Computed values

Q: What does optB86b-vdW give for ScAsTe [P4/nmm]?
A: The mean density of states in a window of roughly ±0.4 eV centred on E$_{F}$ is 0.322 states/eV per atom.

Task: estimate the HISS result for YPt$_{2}$Ni$_{3}$ [P6/mmm].
Answer: mean density of states in a window of roughly ±0.4 eV centred on E$_{F}$ 0.357 states/eV per atom